DFT results

r²SCAN+U, with PBEsol+U's ε∞ run on LiMnVF6 in P321 finished: highest longitudinal piezoelectric g constant = 36.6 mV m/N, largest squared coupling factor of the longitudinal thickness mode = 0.1 %, largest squared coupling factor of the thickness-shear mode = 1.2 %, maximum energy harvesting figure of merit e31,f²/ε = 1.0 GPa
r²SCAN+U, with HSE06's ε∞ run on NiAlTeO6 in Pc, #7 finished: highest longitudinal piezoelectric g constant = 24.9 mV m/N, largest squared coupling factor of the longitudinal thickness mode = 0.3 %, largest squared coupling factor of the thickness-shear mode = 1.5 %, maximum energy harvesting figure of merit e31,f²/ε = 3.0 GPa